Computed values

Within r2SCAN+rVV10, the (101) surface of ErAsTe (Pnma) is found to have a surface energy per unit area of 0.9 J/m².
Within r2SCAN meta-GGA, half-Heusler ZrPtSn(331) surface (remark: may be polar) is found to have a surface energy per unit area of 1.9 J/m².
Within r2SCAN meta-GGA, In1 Rh1 Sc4(111) surface (F-43m, no. 216) is found to have a surface energy per unit area of 1.2 J/m².
Cs1 In5 S8(101) surface (C2/m, no. 12) was studied in r2SCAN meta-GGA, where its surface energy per unit area equals 0.3 J/m².
Within r2SCAN meta-GGA, the (110) surface of Na3Ga3Te2O12 (Ia-3d) (remark: perhaps lowered by a distortion) is found to have a surface energy per unit area of 1.6 J/m².
Within r2SCAN meta-GGA, L21 Cu2MnSn(100) surface is found to have a surface energy per unit area of 0.9 J/m².
cubic pyrochlore calcium pyrotantalate(331) surface was studied in r2SCAN meta-GGA (remark: may be polar), where its surface energy per unit area equals 1.6 J/m².
Within r2SCAN meta-GGA, Ba3 Mg1 Nb1 O9 Ta1(11-20) surface (P3m1, no. 156) is found to have a surface energy per unit area of 1.2 J/m².
Cd3 Se4 Zn1(331) surface (P-43m, no. 215) was studied in r2SCAN meta-GGA, where its surface energy per unit area equals 0.5 J/m².
Within r2SCAN meta-GGA, B2 C2 La1(112) surface (P4/mbm, no. 127) is found to have a surface energy per unit area of 1.7 J/m².
Al1 Cu1 Hg2 S4(101) surface (I-42m, no. 121) was studied in r2SCAN meta-GGA, where its surface energy per unit area equals 0.3 J/m².
As2 K2 Si1(130) surface (Ibam, no. 72) was studied in r2SCAN+rVV10, where its surface energy per unit area equals 0.3 J/m².